Calculated properties

1. Ge1 Mo1 O4 [P2$_1$/c]: r2SCAN+U enthalpy of formation -1.96 eV per atom
2. Pb1 Pt1 Tl1 [F-43m]: r²SCAN enthalpy of formation -0.20 eV per atom
3. Ca1 Fe1 Nb1 O6 Y1 [P2$_1$]: r²SCAN enthalpy of formation -2.99 eV per atom
4. Li1 P1 Sn1 [P6$_3$mc]: r2SCAN+rVV10 enthalpy of formation -0.36 eV per atom